Calculated properties

[transition-state theory on r2SCAN+rVV10] amorphous Si3N4 surface with 4.3 NH2 nm⁻² and 4.3 NH nm⁻², reaction N-H* + MoO2(acac)2 → N-MoO2(acac)* + Hacac (MoO2(acac)2 = bis(acetylacetonato)dioxomolybdenum), 2.33 nm² cell, gas at 10 Pa (remark: this method missed its lab check on sticking probabilities; a lower path may exist; its edge-sharing tetrahedra may be unusually reactive; one patch of a glass that a learned potential made; the slab has a lower form): Arrhenius activation energy Ea with the adsorbed state as initial state, T = 250 °C = 0.62 eV, log10 of the attempt frequency for reaction from the adsorbed state in s⁻¹ at 250 °C = 12.6, log10 of the first-order rate constant for reaction of the adsorbed species, in s⁻¹, at 250 °C = 6.6, log10 of the reverse rate constant in s⁻¹ at 250 °C = 9.9, base-10 logarithm of the reactive sticking coefficient, 250 °C = -2.2
[transition-state theory on rev-vdW-DF2//r2SCAN+rVV10] bare ruthenium(0001), reaction HfCp(NMe2)3 → C11H22HfN3* + H* (by C-H scission; HfCp(NMe2)3 = (cyclopentadienyl)tris(dimethylamido)hafnium) at a full inhibitor layer of pivalic acid (bound by tBuCOOH → C5H9O2* + ½ H2; 3.8 per nm²), 1.57 nm² cell, gas at 10 Pa (remark: not checked against measurements; with estimated vibrations): Arrhenius activation energy Ea with the adsorbed state as initial state, T = 250 °C = 2.05 eV, log10 of the first-order rate constant for reaction of the adsorbed species, in s⁻¹, at 250 °C = -11.3, base-10 logarithm of the reactive sticking coefficient, 250 °C = -26.3